gas-phase dissociative ionization e⁻ + Ge(CH2tBu)Cl3 → GeCl3⁺ + CH2tBu + 2 e⁻ by r2SCAN-D4//ωB97X-D3(BJ) (remark: not checked against measurements) -> thermochemical reaction threshold ΔE(0 K) 11.55 eV
amorphous Si$_{36}$N$_{22}$C$_{28}$H$_{54}$ (SiCN:H, [H] = 39 at.%), reaction Si-H + H2 → Si-H + H2 of one molecule with one Si-H bond, lowest located in a site search for this bond type by r2SCAN+rVV10 (remark: barely checked against measurements; the glass is a bond-switching model; probably about 0.2 eV too low, to judge by coupled cluster on molecules) -> TS energy (relative to the isolated molecule and bare glass) 1.80 eV
aqueous-phase [TiF(OH)(H$_{2}$O)$_{4}$]2+, octahedral, S = 0 by ωB97M-V/SMD//B3LYP-D4 with no outer waters -> E$_{HOMO}$ -12.784 eV, lowest unoccupied MO energy (orbital may be spatially diffuse) -1.007 eV, solvation energy from a continuum solvent model -1003.4 kJ mol⁻¹, dipole moment about the center of mass 13.27 D
second transition state in the aqueous cleavage of the Si-Si bond of SiH2(OH)-Si(SiH3)(GeH3)2 (a cluster model of SiGe) by HF2⁻, 3 further explicit waters, etchant at 1 mol/L, associative path; at this point: Si-Si breaks by B3LYP-D4/C-PCM -> length of the Si–Si bond to the leaving group 2.681 Å, imaginary frequency magnitude 68 cm⁻¹
β-ZrF4(100), reaction Zr(OiPr)2* + F* + iPrOH(g) → Zr(OiPr)3* + HF(g) at a top Zr atom (originally bonded to 6 F), 1.54 nm² cell by RPBE//r2SCAN+rVV10 (remark: not checked against measurements; a state may be metastable) -> reaction energy of the ligand's uptake 1.54 eV
I adatom on a freestanding 2H-MoS$_{2}$ monolayer by HSE06 hybrid DFT (remark: not checked against measurements) -> uncharged defect formation energy with solid iodine as the reservoir 0.88 eV
diamond (111) slab with every top-layer C capped by a single H, band of the C-H stretch of CH bonded to three C (4 modes per cell) at the reacting site after the step C-H* + MoO2Cl2 → C-MoO2Cl* + HCl, slab model with a cell area of 0.9 nm² by r2SCAN+rVV10 (remark: the product may have lower forms) -> intensity-weighted average harmonic wavenumber 3010 cm⁻¹, anharmonic wavenumber estimated from a Morse potential 2880 cm⁻¹, harmonic vibrational frequency upon H-to-D isotopic substitution 2212 cm⁻¹
monoclinic (P21/c) Hf0.5Zr0.5O2 with Sc on 12.5% of the cation sites and Nb on 12.5% of the cation sites, stress-free, one quasi-random Hf12Zr12Sc4Nb4O64 cell by DFT-LDA (remark: not checked against measurements) -> relative energy with respect to the ferroelectric Pca2_1 phase -45.8 meV per formula unit
dissociation step Mo(NH$_{2}$)(HF)F$_{5}$(ad) → Mo(NH$_{2}$)F$_{5}$(ad) + HF(ad) on β-Mo$_{2}$N(001) with mixed Mo/N termination by harmonic transition-state theory on RPBE//rev-vdW-DF2 -> lg(k$_{fwd}$/s⁻¹) at 200 °C 11.8, lg(k$_{fwd}$/s⁻¹) at 300 °C 12.0, lg(k$_{fwd}$/s⁻¹) at 400 °C 12.2, 300 °C reverse rate constant per site at unit coverages, log10(k/s⁻¹) 11.0
Rh(111)/Si-terminated 3C-SiC(111) coincidence interface containing Cl, most favourable interstitial site, a single solute atom per 0.75 nm², 4:3 in-plane cell ratio, misoriented by 30°, SiC strained 0.7%/0.7% by r2SCAN meta-GGA (remark: not checked against measurements; an idealized interface, with no sites tried inside the SiC) -> dopant or impurity segregation energy, bulk Rh substitutional site as zero (negative if trapped) 0.83 eV
one Ag atom on defect-free freestanding single-layer 1T-HfSe$_{2}$ by r2SCAN+rVV10 (remark: this method missed its lab check; may not be converged) -> ΔE$_{TS}$ for atom permeation, referenced to the gas-phase atom 1.03 eV, formation energy of the pass-through transition state, referenced to bulk Ag 4.20 eV
tetragonal rutile SnO$_{2}$, interstitial boron atom ($\mathrm{B_{i}}$) by r2SCAN with HSE06 band edges + a hydrogenic model with r2SCAN's band mass (remark: a lower state may be missing; the host's gap may be too narrow) -> E(1+/2+) - E$_{VBM}$ 2.75 eV, E$_{CBM}$ - E(1+/2+) 0.10 eV, E(0/1+) - E$_{VBM}$ 2.83 eV, E$_{CBM}$ - E(0/1+) 0.02 eV
m-ZrO$_{2}$, hydrogen substitutional on oxygen (HO), Wyckoff position 4e, coordinated by 3 Zr and 1 O at an average distance of 2.21 Å by r2SCAN meta-GGA -> H–Zr nearest-neighbour bond length for charge 0 2.09 Å, Δr(H) from the lattice site, q = 0 0.08 Å, H–Zr nearest-neighbour bond length for charge -1 2.07 Å, Δr(H) from the lattice site, q = -1 0.26 Å
unsupported 6-cation-layer (010) slab cleaved from ferroelectric o-Hf$_{0.5}$Zr$_{0.5}$O$_{2}$ (Pca21), unpassivated surfaces, -1.5% equibiaxial strain, polar direction c, Hf and Zr ordered in alternate layers by r2SCAN+rVV10 (remark: this method missed its lab check) -> relative change in interlayer spacing from the bulk value for cation layers 1 and 2 (layer 1 at the surface, mean of the two faces) -2.7 %, relative change in interlayer spacing from the bulk value for cation layers 2 and 3 (layer 1 at the surface, mean of the two faces) 0.2 %, relative change in interlayer spacing from the bulk value for cation layers 3 and 4 (layer 1 at the surface, mean of the two faces) -0.5 %
the aqueous equilibrium [SbF3(H2O)2] + F⁻ ⇌ [SbF4(H2O)]⁻ + H2O by DLPNO-CCSD(T)/CBS//B3LYP-D4 plus ωB97M-V/SMD solvation with no outer waters (remark: the same calculation in ωB97M-V/SMD missed its lab check; the method's mean absolute error on like measurements is 9.5 log units) -> lg K for complex formation at 25 °C 14.2
beta-Ga2O3 in C2/m, Ce on Ga's site, on the 4i site with 6 O neighbours at a mean 2.00 Å by r2SCAN with HSE06 band edges (remark: a further charge may be stable; not checked against measurements) -> q$_{max}$ (stable charge states) 1 e, lowest stable charge state 0.00 e
reaction Ru(Me-amd)* → Ru(CH3NC(CH2)NCH3)* + H* on Ru(10-11), Me-amd: N,N'-dimethylacetamidinate by rev-vdW-DF2 (remark: this method puts whole depositions too far uphill) -> reaction energy at infinite separation of the adsorbed species -0.35 eV
the reaction CHCCHCC* → CCCHCC* + H* on Al/Rh-terminated RhAl(110) by harmonic transition-state theory on rev-vdW-DF2 (remark: this method missed its lab check on barriers) -> lg(k$_{fwd}$/s⁻¹) at 200 °C 3.5, lg(k$_{fwd}$/s⁻¹) at 300 °C 5.2, lg(k$_{fwd}$/s⁻¹) at 400 °C 6.5, 300 °C reverse rate constant per site at unit coverages, log10(k/s⁻¹) 6.4
CCN(ads) → CN(ads) + C(ads) on mixed-terminated (Al/Sc) Al$_{3}$Sc(111) by harmonic transition-state theory on RPBE//rev-vdW-DF2 (remark: an adsorbed atom has sunk below the surface; the surface itself rearranges) -> 300 °C reverse rate constant per site at unit coverages, log10(k/s⁻¹) 2.2
gaseous RuFCl3, name: trichlorofluororuthenium by ωB97M-V//ωB97X-D3(BJ) (remark: a ground state's spin is unsure) -> E$_{el}$(S = 1) − E$_{el}$(S = 0) 0.21 eV, electronic energy of the quintet relative to the singlet 0.23 eV
cyclo[C(CH2CH3)(Si)CHCHCHCH] adsorbed on Ru/Si-terminated CsCl-type RuSi(110) by rev-vdW-DF2 -> shortest Si–Ru bond length between adsorbate and surface 2.39 Å, shortest Si(adsorbate)–Si(surface) bond length 2.44 Å, shortest C–Ru bond length between adsorbate and surface 2.27 Å, longest intra-adsorbate C-C bond length 1.56 Å, length of the C–Si bond in the adsorbed state 1.98 Å
reaction O2* → 2 O* on N-terminated ε-TaN(10-11) by harmonic transition-state theory on RPBE//rev-vdW-DF2 (remark: probably too high; it probably has a faster way to split; no saddle, as the path falls straight to the products; a reactant or product has no intact minimum) -> 300 °C reverse rate constant per site at unit coverages, log10(k/s⁻¹) -26.2
F interstitial in amorphous In-Ga-O (In:Ga = 2:1), site where it relaxes to a fluoride ion in the -1 charge state, d(F–Ga) = 2.11 Å, d(F–In) = 2.16, 2.22 Å, E$_{F}$ = E$_{C}$, μ_F = ½E(F$_{2}$) by HISS (remark: a learned potential made the glass; not checked against measurements; one site in one model) -> E$_{form}$, charge state -1 -3.24 eV
gas-phase ligand exchange between TiBr$_{4}$ and BH$_{3}$ to form TiHBr$_{3}$ and BH$_{2}$Br by collision-limit rate theory on PBE0-D3(BJ)//ωB97X-D3(BJ) (remark: not checked against measurements; no saddle was found, and the real rate may be far lower) -> upper bound on log10(k$_{∞}$/cm³ molecule⁻¹ s⁻¹) at 100 °C -19.6, upper bound on log10(k$_{∞}$/cm³ molecule⁻¹ s⁻¹) at 200 °C -17.0, upper bound on log10(k$_{∞}$/cm³ molecule⁻¹ s⁻¹) at 300 °C -15.3, upper bound on log10(k$_{∞}$/cm³ molecule⁻¹ s⁻¹) at 400 °C -14.1
the gas-phase dissociative electron attachment e⁻ + SiH(NH2)3 → Si(NH2)3⁻ + H by B2GP-PLYP-D3(BJ)//ωB97X-D3(BJ) (remark: not checked against measurements) -> thermochemical reaction threshold ΔE(0 K) 3.31 eV
a regular In-O bond near the interface of amorphous HfO2 on amorphous In3GaZn2O8, 2.3 Å into the amorphous In3GaZn2O8 from interface 1, total charge 0, reaction: among the atoms of In-O + HF, a step that breaks O-H and forms O-H by RPBE (remark: one path at one site in one model; a more direct path may be much lower; not checked against measurements) -> apparent activation energy relative to the separated neutral site and gas-phase HF 2.02 eV
c-BAs, vacant boron site (VB), lowest formation energy configuration for each q by HSE06 hybrid DFT (remark: the spin is unsure; not checked against measurements) -> CTL (-1/-2) referenced to the valence band edge, cell volume changed hydrostatically by -1.5% 1.164 eV, CTL (-1/-2) referenced to the valence band edge, cell volume changed hydrostatically by +1.5% 1.165 eV, ε(-1/-2) − E$_{VBM}$ at -2% (001) biaxial strain, lowest-energy orientation 1.163 eV, ε(-1/-2) − E$_{VBM}$ at +2% (001) biaxial strain, lowest-energy orientation 0.927 eV, (-1/-2) charge transition level above the VBM at -1% strain under uniaxial stress along [110], most favorable defect orientation 1.059 eV, (-1/-2) charge transition level above the VBM at +1% strain under uniaxial stress along [110], most favorable defect orientation 1.121 eV
non-crystalline In–Ga–Zn oxide with [In]:[Ga]:[Zn] = 1:3:6, O atom (neighbours Zn at 1.86 Å (which has 3 O), Zn at 1.90 Å (4 O), Zn at 1.94 Å (4 O); 2.72 Å from the defect) at an O vacancy holding one H (charge -1; as H on metal; the missing O was bonded to 1 In, 1 Ga and 1 Zn; nearest metals Ga at 2.1 Å, Zn at 2.3 Å, Zn at 3.1 Å, In at 3.4 Å and Zn at 3.5 Å) by HSE06 on r2SCAN geometries (remark: such values missed their lab check; a learned potential made the glass; it may ionize in a larger cell; metals trap two of the electrons, and in HSE06 such forms are almost never as stable as charge +1) -> oxygen-17 quadrupolar coupling C_Q 4.48 MHz, asymmetry parameter η of the electric field gradient tensor 0.23
Si, interstitial ruthenium atom ($\mathrm{Ru_{i}}$), charge +1, spin 1/2, about D2d symmetry, nucleus: Si with 4 Si at 2.35 Å, 5.95 Å from the atom with the most spin, mean of 4 alike by r2SCAN on HSE06 geometries (remark: the isotropic part lacks core polarization) -> isotropic ²⁹Si hyperfine parameter A$_{iso}$ -6.24 MHz, anisotropic part b of the silicon-29 hyperfine interaction (where A∥ = a + 2b) -0.86 MHz
bare TiN(100), Si atom (bonded to 3 C and Cl) of intact adsorbed SiMe3Cl, coverage 0.86 per nm² by r2SCAN ΔSCF on r2SCAN+rVV10 geometries (remark: not checked against measurements; at best metastable, as a reacted form is lower) -> initial-state part of the Si 2p3/2 shift (relative to Si bonded to 3 C and Cl in gaseous SiMe3Cl, after adding the adsorbate-free surface's work function) 0.64 eV
(0001)-oriented β-Si$_{3}$N$_{4}$ with 6.0 NH$_{2}$ and 6.0 NH surface species per nm², band of the antisymmetric N-H stretch of weakly hydrogen-bonded NH2 bonded to Si (5 modes per cell) at the reacting site before the step N-H* + Hf(NEtMe)4 → N-Hf(NEtMe)3* + HNEtMe, slab model with a cell area of 1.5 nm² by r2SCAN+rVV10 -> mean bond length ⟨r⟩ of the stretching bonds 1.011 Å, Cartesian harmonic force constant k coupling the two atoms along their bond 41.8 eV/Å², H···N hydrogen-bond length 2.24 Å
LuB4 in P4/mbm, r2SCAN structure by PBEsol + Boltzmann transport with a constant mean free path (remark: the same calculation in r2SCAN missed its lab check; so anisotropic that a polycrystal's value can lie far from the mean) -> weak-field ordinary Hall coefficient at 295 K with the magnetic field along the a axis -2.31 ×10⁻¹⁰ m³/C, initial slope dρ_H/dB of the ordinary Hall resistivity at 295 K for B ∥ c (negative if electron-like) -10.1 ×10⁻¹⁰ m³/C, direction-averaged ordinary low-field Hall coefficient R$_{H}$ at 295 K (negative for electrons) -4.90 ×10⁻¹⁰ m³/C